Q: What does rev-vdW-DF2 give for an ordered monolayer of the phosphonic acid C6H7O3P (R-PO(OH)2 → RPO3* + H2, R = phenyl) on unmodified cobalt (0001) (areal density 3.81 nm⁻², 2-molecule supercell) (remark: not checked against measurements)?
A: The average reaction energy per adsorbate (uncoated surface and gas as reference, negative = favourable) is -1.60 eV, the monolayer formation energy per unit area from the uncoated surface and the gas (negative if favourable) is -6.1 eV/nm² and the work function of the bare surface is 5.23 eV.

Q: What does optB88-vdW//rev-vdW-DF2 give for the reaction Pt(CH2CHCH2)2(g) + 1/2 Si2H6(g) → PtSi(s) + 2 CH3CHCH2(g) + 1/2 H2(g) (remark: this method missed its lab check, putting depositions too far uphill)?
A: The ΔE_el for the reaction is -3.39 eV, the ΔG_rxn (200 °C, each gas at 1 bar) is -4.02 eV, the ΔG_rxn (300 °C, each gas at 1 bar) is -4.18 eV and the ΔG_rxn (400 °C, each gas at 1 bar) is -4.33 eV.

Task: estimate the HSE result for a complex of a gallium-site vacancy and manganese incorporated on the gallium sublattice (V(Ga)–Mn(Ga)) in gallium(III) nitride (GaN) (M_tot = 2 μ_B at q = -1, M_tot = 3 μ_B at q = -2) (remark: the spin is unsure; may be a broken-symmetry spin state; the carrier changes its orbital on the way; from an extrapolated curve; such barriers missed their lab check, and real ones can be far lower).
Answer: classical barrier to electron trapping by the defect in charge state -1, from configuration-coordinate curves 0.20 eV and classical hole capture barrier at charge -2 from the configuration coordinate diagram 0.83 eV

Q: What does RPBE//rev-vdW-DF2 give for the reaction SiH3OC(CH3)(CHC(CH3)(O))* → SiH2OC(CH3)(CHC(CH3)(O))* + H* on Si-terminated IrSi(011) (axes b < a < c) (remark: the saddle has no imaginary mode on a rigid slab; it probably has a faster way to split; the saddle is mainly another motion than the bond's breaking)?
A: The transition-state energy relative to the gas-phase reactant is -0.02 eV.

Task: estimate the rev-vdW-DF2 result for C2 adsorbed on O-precovered Mo(110) with 10.7 O atoms per nm² (simulation cell of 1.12 nm² in the surface plane) (remark: this method missed its lab check on clean surfaces; the layer rearranges into a higher form than its reference, and a lower one may exist; the layer has a lower arrangement that the search missed).
Answer: energy of formation from CH4(g) and H2(g) 3.55 eV and change in adsorption energy relative to the clean surface (positive = weaker binding) 1.95 eV

Q: What does r2SCAN-D4//ωB97X-D3(BJ) give for bond scission in a free HfCl3(NiPr2) molecule to form HfCl3 and NiPr2 (remark: not checked against measurements)?
A: The bond dissociation energy (BDE) at 0 K is 4.10 eV.

Q: What does HSE06 on r2SCAN geometries give for an O atom (bonded to 2 In and 2 Ga; 3.20 Å from the defect) at an O vacancy holding one H (charge -1; as H on metal; the missing O was bonded to 1 In, 1 Ga and 1 Zn; nearest metals In at 2.0 Å, Zn at 2.1 Å, Ga at 2.6 Å, Ga at 3.2 Å and Zn at 3.5 Å) in amorphous In-Ga-Zn oxide (In:Ga:Zn = 1:2:1) (remark: such values missed their lab check; a learned potential made the glass; metals trap two of the electrons, and in HSE06 such forms are almost never as stable as charge +1; includes a lasting rearrangement of the glass)?
A: The nuclear quadrupole coupling constant C_Q of ¹⁷O is 2.89 MHz.

Q: What does r2SCAN on PBEsol geometries give for anti-site disordering in titanium trialuminide (Al3Ti) (I4/mmm, #139) (D0₂₂ structure, long-range order parameter S = 0.75, with 1 for perfect order and 0 for a random alloy)?
A: The approx. Ti share of PDOS(E_F) is 86 % and the approx. Al share of PDOS(E_F) is 14 %.

Task: estimate the transition-state theory on optB88-vdW//r2SCAN+rVV10 (no better than guessing on published processes) result for the initial uptake of bis(ethylcyclopentadienyl)ruthenium after the inhibitor benzaldehyde (100 Pa; a full layer wherever it stays) on adsorbate-free Ru(0001) against model SiOCH (methylated a-SiO2, 2.8 Si-bound CH3 and 1.4 OH per square nanometre) (precursor supplied at 10 Pa) (remark: r2SCAN+rVV10 missed its lab check on sticking probabilities; first steps on ideal surfaces, not a film's selectivity; one patch of a glass that a learned potential made; the slab may have a lower form; this approach missed its lab check on selectivity; uptake on Ru(0001) is rough; uptake on SiOCH is rough).
Answer: log10 of the Ru(0001)/SiOCH uptake rate ratio at 250 °C 1.5 and log10 of the Ru(0001)/SiOCH uptake rate ratio at 350 °C 0.4

Task: estimate the LDA on r2SCAN+rVV10 geometries result for free-standing α-Al2O3 in the corundum structure (R-3c, (11-20) slab, thickness = 6 cation layers) (clean slab, indexed to a 4.8 × 4.8 × 13.0 Å bulk cell) (remark: not checked against measurements).
Answer: surface energy γ (mean of both faces) 2.40 J/m2, energy relative to the bulk α (corundum, R-3c) phase 444.5 meV per cation and size of the vacuum-level shift from one face to the other 0.00 eV

Q: What does LAK + a wind-force scattering model give for the vacancy-mediated Ir self-diffusion jump in Al1 Ir1 (Pm-3m, #221) (hop length 2.99 Å, hop vector (1, 0, 0) in units of the lattice vectors a, b, c) (remark: the same calculation in r2SCAN missed its lab check; the calculated sign isn't robust; its sign is often wrong in transition metals)?
A: The electron-wind coefficient K = Z*_wind ρ for current along the jump (negative for a push along the electron flow) is 59 micro-ohm cm.

Q: What does PBE0-D3(BJ) give for the gas-phase reaction cyclo[CH2CH2CH2CH2CH2CH2CHCH] → cyclo[CH2CH2CH2CH2CHCHCHCH] + H2 (remark: the same calculation in ωB97M-V missed its lab check on main-group barriers)?
A: The transition-state enthalpy relative to reactants at 298 K, one step is 255.0 kJ/mol and the entropy of activation at 298 K and 1 bar for a single step is -11 J/(mol K).